Calculations on a neutral Ca antisite on the Zn site (Ca_Zn) in CaMg6Zn6 [#191] (supercell size: 39 atoms) with PBEsol yield a mean density of states in a window of roughly ±0.4 eV centred on E_F of 0.344 states/eV per atom.
Calculations on a neutral missing Hf atom (v_Hf) (site 1 of 2) in Hf4Nb2Al3C3 [#15] (supercell size: 24 atoms) with HISS yield a mean density of states in a window of roughly ±0.4 eV centred on E_F of 0.322 states/eV per atom.
Calculations on substitutional Re on the Pt site (Re_Pt) (site 1 of 2) in D024 TiPt3 [#194] (sublattice concentration 1/24) with r2SCAN (remark: doubtful: the average over energy may be far from the value at the Fermi level itself, and can even change the other way) yield a mean density of states in a window of roughly ±0.4 eV centred on E_F of 0.473 states/eV per atom.
Calculations on a neutral Co antisite on the Ni site (Co_Ni) (site 1 of 2) in CoPtNi6 [#187] (supercell size: 24 atoms) with HSE06 (remark: doubtful: the cells may be in different spin or electronic states, so their differences needn't come from the stated change) yield a mean density of states in a window of roughly ±0.4 eV centred on E_F of 0.273 states/eV per atom, a spin polarisation in the vicinity of the Fermi level of -28.93 %, a total spin moment m_s of the cell of 24.65 Bohr magnetons and a maximum local spin moment of 2.296 Bohr magnetons.
With PBEsol, we obtain for Au3InSb [P3m1] a mean density of states in a window of roughly ±0.4 eV centred on E_F of 0.334 states/eV per atom.
With SOGGA11, we obtain for Se substituting for P in Sc6P2S3O [P-1] (1 in 6) a mean density of states in a window of roughly ±0.4 eV centred on E_F of 0.432 states/eV per atom.
With SOGGA, we obtain for a neutral Hf antisite on the Sc site (Hf_Sc) in ScHfPt6 [#123] (supercell size: 32 atoms) a mean density of states in a window of roughly ±0.4 eV centred on E_F of 0.404 states/eV per atom.
With HSE06, we obtain for Cr substituting for Nb in A15 Nb3Pt [Pm-3n] (1 in 24) a mean density of states in a window of roughly ±0.4 eV centred on E_F of 0.736 states/eV per atom, a spin polarisation in the vicinity of the Fermi level of 1.78 %, a total spin moment m_s of the cell of 1.922 Bohr magnetons and a maximum local spin moment of 3.404 Bohr magnetons.
Calculations on substitutional Al on the Mo site (Al_Mo) in a sheet of NbMoS4 (biaxial strain ε_∥ = +4%, Al doping level 25%) with optB86b-vdW yield a mean density of states in a window of roughly ±0.4 eV centred on E_F of 0.425 states/eV per atom.
With HSE06, we obtain for substitutional Ga on the Cd site (Ga_Cd) in Cs2Cd2AsBi [#99] (sublattice concentration 1/8) a mean density of states in a window of roughly ±0.4 eV centred on E_F of 0.072 states/eV per atom.
Calculations on substitutional Ag on the Hg site (Ag_Hg) in HgP2 [#194] (doped with 12.5% silver) with PBEsol yield a mean density of states in a window of roughly ±0.4 eV centred on E_F of 0.208 states/eV per atom.
With HSE06, we obtain for ZrTi2N3 [#164] a mean density of states in a window of roughly ±0.4 eV centred on E_F of 0.302 states/eV per atom.